We ran revTPSS on PdNiBr₆ in R3̄, rhombohedral (remark: not the ground state; doubtful: it includes the strain energy of another functional's geometry) and found that its formation enthalpy is -0.26 eV/atom.
We ran r2SCAN on Be₅Hf in P6/mmm, hexagonal and found that its electronic DOS in a window of about ±0.2 eV centered on the Fermi energy is 0.232 states/eV per atom, its Drude ħω_p (rms average over x, y and z) is 3.850 eV, its intraband plasma energy for polarisation parallel to the basal plane is 3.846 eV, its Drude plasma frequency for light polarized along c is 3.858 eV, its direction-averaged ρλ is 17.97 10⁻¹⁶ Ω m² and its basal-plane ρλ is 16.56 10⁻¹⁶ Ω m².
When MgZn₈ in I4/mmm, tetragonal is calculated with PBEsol, the electronic DOS in a window of about ±0.2 eV centered on the Fermi energy is 0.280 states/eV per atom.
We ran WC on VCo₂Zn in P4/mmm, tetragonal and found that its formation enthalpy is -0.14 eV/atom.
We ran HSE06 on CsRb₃TlBr₅ in P1, triclinic and found that its Hill-averaged shear modulus GH is 6.11 GPa, its VRH Young's modulus is 15.67 GPa, its maximum zone-centre vibrational frequency of the computational cell is 96.69 cm^-1, its mixing energy relative to Cs₄TlBr₅ and Rb₄TlBr₅ in the I4 structure is 3.495 meV per atom, its Voigt-Reuss-Hill Poisson ratio ν_VRH is 0.282 and its polycrystalline longitudinal elastic wave velocity vl is 2.295 km s⁻¹.
When CdAu₂GeS₂Se₂ in C2, monoclinic is calculated with r2SCAN, the hole effective mass (harmonic mean over directions) is 0.501 m₀.
We ran TASK on In₄Al₃P₆Bi in Cm, monoclinic (remark: doubtful) and found that its hole effective mass (harmonic mean over directions) is 0.290 m₀.
We ran TM on In₆Sb₃Te₂Se in C2/m, monoclinic (lattice fixed to that of Y₆Sb₃Te₂Se) and found that its electronic DOS in a window of about ±0.4 eV centered on the Fermi energy is 0.360 states/eV per atom.
When NbTi₃Sb₂P₂ in P3m1, trigonal (-1.5% [0001] uniaxial strain) is calculated with r2SCAN, the mean transverse normal strain is 0.515 %.
We ran PET-OMat-S (machine-learned potential) on InAl3P3As in R3m and found that its cell volume per atom is 22.8 Å3/atom.
We ran HSE06 on Cd₂Be₂S₃Se in Amm2, orthorhombic and found that its calculated bandgap is 2.56 eV.
When W3VCN in Imm2 (+3% biaxial strain in the (010) plane) is calculated with HSE06, the cell volume per atom is 12.2 Å3/atom.
We ran HSE06 on Be₂SeTe in I4̄2d, tetragonal ((100) plane strained biaxially by +2.25%) and found that its calculated smallest direct gap is 3.053 eV.
We ran Stillinger-Weber (force field) on Cd₂Zn₂SeTe₃ in R3m, rhombohedral and found that its cell volume per atom is 29.5 Å3/atom.
We ran Hartree-Fock on CsRb₃S₂ in P4̄m2, tetragonal and found that its calculated bandgap is 7.89 eV.
When LaNi₂Ge₂ in I4/mmm, tetragonal is calculated with r2SCAN (remark: without LO-TO splitting), the highest-frequency Γ mode without LO–TO splitting is 235 cm^-1.